transition-state theory on RPBE predicts that a single Ru adatom on fcc Co(111) (remark: the same calculation in r2SCAN+rVV10 missed its lab check on barriers) has an adatom hop rate per path along the easy diffusion direction at 25 °C of 3.2e+10 s⁻¹ and an adatom hop rate per path along the easy diffusion direction at 100 °C of 7.4e+10 s⁻¹.
transition-state theory on PBEsol gives an isolated Mo adatom on Ru(0001) with 25% Zn in the top layer (remark: not checked against measurements; the added element's arrangement is assumed) an adatom hop rate per path along the easy diffusion direction at 25 °C of 3.5e-16 s⁻¹, an adatom hop rate per path along the easy diffusion direction at 100 °C of 1.5e-10 s⁻¹, an adatom hop rate per path along the easy diffusion direction at 250 °C of 0.00038 s⁻¹ and an adatom hop rate per path along the easy diffusion direction at 400 °C of 1.4 s⁻¹.
transition-state theory on r2SCAN+rVV10 gives an isolated Cu adatom on Mo(110) with 25% Mg in the top layer (remark: not checked against measurements; the added element's arrangement is assumed) an adatom hop rate per path along the easy diffusion direction at 25 °C of 3.2 s⁻¹, an adatom hop rate per path along the easy diffusion direction at 100 °C of 890 s⁻¹, an adatom hop rate per path along the easy diffusion direction at 250 °C of 540000 s⁻¹ and an adatom hop rate per path along the easy diffusion direction at 400 °C of 1.9e+07 s⁻¹.
transition-state theory on r2SCAN+rVV10 gives a single W adatom on W(110) under 3% of biaxial compression (remark: not checked against measurements) an adatom hop rate per path along the easy diffusion direction at 25 °C of 0.00018 s⁻¹, an adatom hop rate per path along the easy diffusion direction at 100 °C of 0.29 s⁻¹, an adatom hop rate per path along the easy diffusion direction at 250 °C of 1300 s⁻¹ and an adatom hop rate per path along the easy diffusion direction at 400 °C of 140000 s⁻¹.